* Cs8Cu3Li5Te8 (P-6m2, #187), (10-10) slab: HSE06, as a correction to r2SCAN+rVV10 (remark: from the mean of two faces 0.3 eV apart) ionisation energy by HSE06 3.05 eV, electron affinity by HSE06 at the most stable face 0.91 eV